crystal & system & functional & remark & ΔBE(Br 3d5/2) vs. Br bonded to Hf in HfBr$_4$(g) [eV] & Br 3d5/2 XPS shift due to initial-state effects, relative to Hf-bound Br in HfBr$_4$ vapor [eV] & screening contribution to the Br 3d5/2 binding energy shift with respect to Br bound to Hf in gaseous HfBr$_4$ [eV] \\
\hline
a-HfO$_2$ (6.7 OH/nm²) & Br atom (bonded to Hf, and to Hf of the surface) of intact adsorbed HfBr4, adsorbed at an areal density of 0.84/nm² & r2SCAN ΔSCF on r2SCAN+rVV10 geometries & not checked against measurements; one small patch, and a learned potential made the glass & -2.87 & -1.76 & -1.11 \\